adsorbate-free Al(111), surface Al atom (bonded to 6 Al, and to Cl of the adsorbate; 0.3 Å above the adsorbate-free surface's top heavy atom) beside the adsorbed product of the step SiCl4 → SiCl3* + Cl*, adsorbed at an areal density of 0.91/nm² | r²SCAN+rVV10 (remark: the product may have lower forms) | min. Al-Al bond distance 2.84 Å | largest bond length d(Al–Al) 2.86 Å | surface–adsorbate Al–Cl bond length 2.18 Å